## SiC (polytype 4H, dopant Al, dopant concentration 10^20/cm³, growth temp. 2200 °C, anion share 1)
VASP (PBEsol) results
log₁₀ of the free-hole density nh in cm⁻³: 19.40
acceptor depth: 0.160 eV
base-10 logarithm of the equilibrium solubility in cm⁻³: 20.70
supersaturation of the dopant: -0.695 eV